| Compound | Space group | Method | Remark | Formation energy referenced to the P-62m phases of Pt$_2$Ge and Pd$_2$Ge [meV atom⁻¹] |
|---|---|---|---|---|
| PdPt5Ge3 | Amm2 | DFT (PBEsol) | doubtful: the cell and its end members may not have kept one structure | -15.32 |